DFT results

Crystal  Space group  Case  measured  Method  Remark  Result
CTe2  Cmce  -  -  r2SCAN+rVV10, harmonic  relaxed again to a volume 10% larger than its try's  lowest zone-center optical phonon frequency from r2SCAN (imaginary modes shown as negative) 30 cm^-1; highest optical phonon frequency at the Gamma point calculated with r2SCAN without LO/TO splitting 1095 cm^-1; lowest r2SCAN vibrational frequency among modes that double the unit cell (negative for an imaginary mode) -7 cm^-1; highest phonon frequency calculated with r2SCAN 1128 cm^-1
LaGdCuTiO6  P1  -  -  r2SCAN+U  -  V/N 12.1 Å3/atom
germanium dioxide (GeO2)  Pbca  -  GeO2 (rutile, P42/mnm): band gap = 4.68 eV  r²SCAN  -  calculated band gap 2.93 eV
KBa7Fe2Ti3Nb3O24  R3m  -  -  r2SCAN+U  -  shear modulus 86 GPa; Young's modulus 214 GPa
NaInP2  P-421m  -  -  r2SCAN+rVV10  -  volumetric mass density 3.19 g/cc; E_compound − E_competing phases 48 meV per atom; cohesive energy per atom 3.10 eV atom⁻¹
zinc-blende Ge0.5Si0.5  -  -  -  a model fitted to full electron-phonon transport (PBEsol, on bands fitted to HSE06's, with spin-orbit coupling)  -  optimised power factor S²σ for hole doping (directional mean, model calibrated on full matrix elements) 44 μW/(cm K²)
Ca3Mg6SnGeSi3  P63  -  -  r²SCAN  -  magnetic moment 0.00 μB/atom
LuMoC2  P63/mmc  -  -  anisotropic Eliashberg theory in r2SCAN  -  superconducting transition temperature from anisotropic Eliashberg theory with the r2SCAN functional 25.0 K
YNiAlSi  Cmcm  (111) face, no spin  -  r²SCAN  -  work function Φ 4.04 eV
CuAgP4  P21/c  temperature: 600, bands: hse06, carriers: holes, doping: 19  -  phonons at Γ and the response to a field (r2SCAN)  -  DC dielectric constant specified in the AMSET settings 14.6; effective PO phonon energy ħω_PO 14 meV
alpha-nickel(II) sulfide  -  temperature: 300  -  r²SCAN  -  four-phonon contribution to the total scattering rate of heat-carrying phonons at 300 K (BTE, r2SCAN) 7.0 %; Λ at κ_cum/κ_L = 0.5 (r2SCAN phonon BTE, 300 K) 11.9 nm; relative increase in r²SCAN κ_lat at T = 300 K on removing phonon-isotope scattering 1.9 %
AuInO2  R-3m  temperature: 300  -  r²SCAN  -  κ_L along c at 300 K (r2SCAN-BTE) 35.33 W/(m·K)